{"formula": "CHCCHCHCO* fragmentation step giving CCHCHCO* + CH* on an Mo(110) slab", "xc": "harmonic transition-state theory on optB88-vdW//rev-vdW-DF2", "remark": "the same calculation in rev-vdW-DF2 missed its lab check on barriers", "log10 of the forward rate constant in s⁻¹ (200 °C)": 5.0, "log10 of the forward rate constant in s⁻¹ (300 °C)": 6.5, "log10 of the forward rate constant in s⁻¹ (400 °C)": 7.5, "log10 of the backward rate constant in s⁻¹ (300 °C, per site at unit coverages)": 4.3}
{"formula": "decomposition of surface-bound RhI2 to surface-bound RhI and iodine adatom on Rh(111)", "xc": "harmonic transition-state theory on r2SCAN+rVV10//rev-vdW-DF2", "remark": "the same calculation in rev-vdW-DF2 missed its lab check on barriers; the saddle has no imaginary mode on a rigid slab; the slab's lower magnetic state isn't used", "log10 of the forward rate constant in s⁻¹ (200 °C)": 8.4, "log10 of the forward rate constant in s⁻¹ (300 °C)": 9.1, "log10 of the forward rate constant in s⁻¹ (400 °C)": 9.6, "log10 of the backward rate constant in s⁻¹ (300 °C, per site at unit coverages)": 11.7}
{"formula": "cyclo[CH2CH2CH2CH2CH2CH2CH2CH]_ads → cyclo[CH2CH2CH2CH2CH2CH2CHCH]_ads + H_ads at the ruthenium (0001) surface", "xc": "harmonic transition-state theory on optB88-vdW//rev-vdW-DF2", "remark": "the same calculation in rev-vdW-DF2 missed its lab check on barriers", "log10 of the forward rate constant in s⁻¹ (200 °C)": 11.3, "log10 of the forward rate constant in s⁻¹ (300 °C)": 11.7, "log10 of the forward rate constant in s⁻¹ (400 °C)": 11.9, "log10 of the backward rate constant in s⁻¹ (300 °C, per site at unit coverages)": 5.6}
{"formula": "reaction Al(CH3CH(CH2)CH3)3Cl* + Ni(tmeda)Cl* → Ni(CH3CH(CH2)CH3)(tmeda)Cl* + Al(CH3CH(CH2)CH3)2Cl* on Al/Ni-terminated NiAl(110)", "case": "tmeda: tetramethylethylenediamine", "xc": "harmonic transition-state theory on rev-vdW-DF2", "remark": "this method missed its lab check on barriers; only an estimate, as no saddle converged; further bonds break past the saddle", "log10 of the forward rate constant in s⁻¹ (200 °C, per site at unit coverages)": -8.7, "log10 of the forward rate constant in s⁻¹ (300 °C, per site at unit coverages)": -4.8, "log10 of the forward rate constant in s⁻¹ (400 °C, per site at unit coverages)": -2.0, "log10 of the backward rate constant in s⁻¹ (300 °C, per site at unit coverages)": -2.7}
{"formula": "decomposition of surface-bound Ir(CH2CHCH2)(CO)3 to surface-bound Ir(CH2CCH2)(CO)3 and hydrogen adatom on Ir(211)", "xc": "harmonic transition-state theory on rev-vdW-DF2", "remark": "this method missed its lab check on barriers; it probably has a faster way to split", "log10 of the forward rate constant in s⁻¹ (200 °C)": 13.0, "log10 of the forward rate constant in s⁻¹ (300 °C)": 13.1, "log10 of the forward rate constant in s⁻¹ (400 °C)": 13.1, "log10 of the backward rate constant in s⁻¹ (300 °C, per site at unit coverages)": 2.2, "log10 of the reaction probability per collision from the gas (300 °C)": 0.0}
{"formula": "fragmentation of adsorbed CH3CCH into CH3C and CH adspecies on Si-terminated TiSi2(111), Strukturbericht C54", "xc": "harmonic transition-state theory on r2SCAN+rVV10//rev-vdW-DF2", "remark": "the same calculation in rev-vdW-DF2 missed its lab check on barriers", "log10 of the forward rate constant in s⁻¹ (200 °C)": -0.8, "log10 of the forward rate constant in s⁻¹ (300 °C)": 1.6, "log10 of the forward rate constant in s⁻¹ (400 °C)": 3.4, "log10 of the backward rate constant in s⁻¹ (300 °C, per site at unit coverages)": 5.1, "log10 of the reaction probability per collision from the gas (300 °C)": 0.0}
{"formula": "*PH2 → *PH + *H on t-MoSi2(112) (tetragonal phase, Si-terminated)", "xc": "harmonic transition-state theory on optB88-vdW//rev-vdW-DF2", "remark": "the same calculation in rev-vdW-DF2 missed its lab check on barriers", "log10 of the forward rate constant in s⁻¹ (200 °C)": 5.9, "log10 of the forward rate constant in s⁻¹ (300 °C)": 7.0, "log10 of the forward rate constant in s⁻¹ (400 °C)": 7.7, "log10 of the backward rate constant in s⁻¹ (300 °C, per site at unit coverages)": 3.9}
{"formula": "SiIN(C(CH3)(NCH(CH3)2))(CH(CH3)2)* → SiN(C(CH3)(NCH(CH3)2))(CH(CH3)2)* + I* on Si-terminated CoSi2(111)", "xc": "harmonic transition-state theory on RPBE//rev-vdW-DF2", "log10 of the forward rate constant in s⁻¹ (200 °C)": 6.5, "log10 of the forward rate constant in s⁻¹ (300 °C)": 7.6, "log10 of the forward rate constant in s⁻¹ (400 °C)": 8.4, "log10 of the backward rate constant in s⁻¹ (300 °C, per site at unit coverages)": -0.9}